Computed values

Compound; Space group; Case; Method; Remark; Result; experiment
famatinite-type Cu3SbSe4; -; Li_Cu (site 1 of 2), 1-in-12 replacement; HISS; -; electronic density of states near the Fermi level (within about 0.4 eV) 0.040 states/eV per atom; -
Mn-Ru-Ir compound MnRu3Ir2; P2/m; -; PBEsol+DMFT; -; "maximum dynamically screened moment of a d shell in the paramagnetic state 1.603 Bohr magnetons; max. d-shell μ_inst 2.577 Bohr magnetons; quasi-particle mass in units of the bare band mass 1.958"; -
barium zinc antimonide (BaZn2Sb2); P4/nmm; -; r²SCAN+SOC; doubtful; electronic density of states near the Fermi level (within about 0.2 eV) 0.327 states/eV per atom; -
W-Rh-Pt-Ni compound WRhPt3Ni; Cmcm; (0 1 0) slab, 14.0 Å thick; DFT-HSE06; doubtful: it includes the strain energy of another functional's geometry; surface energy σ 1.4 J m⁻²; -
V2Pd; P4/nmm; (100) surface, 5.9 Å film; DFT-PBEsol; -; electron work function 4.0 eV; -
Nb3GeC; Cmcm; -; DFT-r2SCAN; -; E_f -0.7 eV per atom; -
Ti-Cu-Ga compound Ti4CuGa5; P4/m; (1 0 1) slab, 13.1 Å thick; PET-OMAD-S (machine-learned potential); -; surface energy σ 2.1 J m⁻²; -
Nb-Fe compound Nb2Fe; I4/mmm; Va_Nb (q = 0), 27-atom host supercell, Nb-rich regime; DFT-r2SCAN; doubtful; ΔEf 3.5 eV; -
Cs-Na-Tl-Bi compound CsNaTlBi; R3m; Va_Na (q = 0), calculated in a cell of 32 atoms; DFT-r2SCAN; -; "computed widest gap in the density of states around EF 0.720 eV; computed E_LUMO − E_HOMO 0.000 eV"; -
Ba6SSe5; C2/m; -; DFT-r2SCAN; -; "unit-cell edge length a 8.096 Å; unit-cell edge length b 14.02 Å; length of lattice vector c 8.095 Å"; -
ZrIr2Zn; Fm-3m; (110) surface, 4.4 Å film; DFT-r2SCAN; -; electron work function 4.2 eV; -
rubidium indium phosphide (RbInP); C2/m; (0 1 0) slab, 6.2 Å thick; DFT-r2SCAN; -; surface energy σ 0.5 J m⁻²; -
plattnerite (plumbic oxide); -; Lu_Pb, 25% Lu substitution; DFT-r2SCAN; -; "unit-cell edge length a 4.986 Å; length of lattice vector c 3.419 Å; average distance from the dopant site to its 6 nearest neighbors 2.189 Å; relative variation of the volume per atom 0.447 %"; -
Sc-Hf-Pt compound ScHf3Pt12; P4/mmm; Hf_Pt (q = 0) (site 1 of 5), calculated in a cell of 32 atoms; DFT-PBEsol; -; electronic density of states near the Fermi level (within about 0.4 eV) 0.282 states/eV per atom; -
CuSe2Cl; P21/c; sheet, 2 layers; rVV10; -; hole effective mass mh* harmonically averaged over directions 0.886 m_e; -
barium lanthanum titanium oxide (BaLaTi2O6); P4/mmm; Va_O (q = 0) (site 2 of 3), calculated in a cell of 30 atoms; DFT-r2SCAN; -; "average outward relaxation of the first-neighbor shell around the defect -0.029 Å; displacement d_max of the most displaced host atom 0.126 Å"; -
hafnium indium antimonide (Hf6In5Sb); Cmmm; (0 1 0) slab, 13.2 Å thick; DFT-HSE06; -; electronic density of states near the Fermi level (within about 0.2 eV) 0.541 states/eV per atom; -
CaPd2PAs; I4mm; Sn_As, 1-in-9 replacement; DFT-PBEsol; -; substitution energy 0.4 eV; -
stannic sulfide; Fd-3m; Si_Sn, 25% Si substitution; DD-RSH-CAM; -; "computed widest gap in the density of states around EF 2.144 eV; computed E_LUMO − E_HOMO 2.144 eV"; undoped SnS2 (P-3m1): band gap 2.2 eV (298 K, direct)
MgNi6Ge6; P6/mmm; (10-11) surface, 11.4 Å film; vdW-DF3-opt1; -; electron work function 4.1 eV; -
La-Rh-Ga compound La2RhGa; P21/m; -; PET-OMAD-S (machine-learned potential); without LO-TO splitting; highest-frequency Γ mode without LO–TO splitting 169 cm⁻¹; -
Nb-Zn-Al compound Nb2ZnAl3; P63/mmc; -; PET-MAD-S 1.6 (machine-learned potential); -; incompressibility 140 GPa; -
manganese germanide (Mn5Ge); Cmmm; (1 0 0) slab, 3.7 Å thick; DFT-HSE06; -; magnetic moment 3.3 μB/atom; -
Y-Nb-Ru compound Y3NbRu4; P4/mmm; (1 1 0) slab, 9.3 Å thick; HISS; -; electronic density of states near the Fermi level (within about 0.2 eV) 0.472 states/eV per atom; -